First-principles data

Os2MgLiO6 (R32, rhombohedral)
functional: MACE-MPA-0 (machine-learned potential)
remark: doubtful: the cell and its end members may not have kept one structure
energy of mixing from LiOsO3 and MgOsO3 in the R-3c structure: 3.443 meV/atom